(210) CuAlAs₄ surface (P4₁, no. 76)
functional: r²SCAN
ionization energy: 5.15 eV